Simulation summary

formula	case	functional	remark	result
Si substituting for Ru at the coincidence interface of RuAl(110) with Ti(0001)	substituting on the most compressed Ru site, one solute atom per 1.26 nm², matched at 10:18 surface cells, rotated by 5.3°, Ti strained by -2.2% and -4.2%	r2SCAN	not checked against measurements; an idealized interface, with no sites tried inside the Ti	segregation energy from substitutional solution in the RuAl bulk (negative when the solute is bound) 0.18 eV
P substituting for Ru at the coincidence interface of RuAl(110) with Si-terminated 3C-SiC(111)	one solute atom per 1.64 nm², matched at 13:20 surface cells, rotated by 16.1°, SiC strained by 0.8% and -1.3%	RPBE	not checked against measurements; an idealized interface, with no sites tried inside the SiC	ΔE_seg for the lowest-energy segregation site, bulk RuAl substitutional reference (negative = attractive) -0.85 eV
Mo substituting for Ru at the RuAl(110)/Ta-terminated WC-type TaN(0001) coincidence interface	1.51 nm² of interface per solute atom, surface cell ratio 6:10, relative rotation 24.7°, residual TaN strain 1.6% / -0.5%	PBEsol	not checked against measurements; an idealized interface, with no sites tried inside the TaN	ΔE_seg for the lowest-energy segregation site, bulk RuAl substitutional reference (negative = attractive) -0.16 eV